compound; symmetry; system; theory; calculated direct band gap [eV]
orthorhombic InGa2As3 (100) surface; Imm2, orthorhombic; 6.1 Å thin film; HSEsol; 1.304